Formula  System  Method  Remark  E_act (adsorbed reactants → TS) [eV]  Transition-state energy relative to the separated reactants [eV]  ΔE‡_rev (adsorbed products → TS) [eV]
α-cristobalite SiO₂(101) surface with 4.9 single silanol groups/nm²  reaction O-SiH(NMe2)2* + MeOH → O-SiH(NMe2)(OMe)* + HNMe2 (co-reactant's ligand exchange; following O-H* + SiH(NMe2)3 → O-SiH(NMe2)2* + HNMe2; the grafted Si is bonded to one O of the surface), 1.63 nm² supercell  rev-vdW-DF2//r2SCAN+rVV10  r2SCAN+rVV10 missed its lab check on barriers  0.74  0.00  0.75